{"compound": "orthorhombic Sn2SiGeO8", "space_group": "Immm", "method": "DFT (LDA)", "hole conductivity effective mass (directional harmonic mean) [mₑ]": 1.423, "VRH shear modulus G [GPa]": 124.4, "polycrystalline Young's modulus (Hill) [GPa]": 316.5, "frequency of the highest optical mode at Γ in the computed cell [cm⁻¹]": 819.6}
{"compound": "(10-10)-oriented rhombohedral AgMg surface", "space_group": "R-3m", "system": "5.2 Å thick", "method": "DFT-PBE", "remark": "doubtful: it includes the strain energy of another functional's geometry", "surface formation energy [J/m2]": 1.0}
{"compound": "orthorhombic Ti2Zr3HfN6", "space_group": "Amm2", "system": "O at the N position (site 5 of 6), doped with 8.33% oxygen", "method": "DFT-PBE", "average DOS within approximately ±0.4 eV of the Fermi level [states/eV per atom]": 0.387}
{"compound": "monoclinic Bi4SSe5", "space_group": "C2/m", "system": "2D sheet, 1L", "method": "DFT (LDA)", "valence band maximum below the vacuum level [eV]": 6.1}